manganese vanadium indium boride (Mn3VIn2B4) (Cm) by PBE (remark: doubtful) → excess enthalpy over a mechanical mixture of Cmmm Mn2InB2 and Cmmm V2InB2 5.499 meV/atom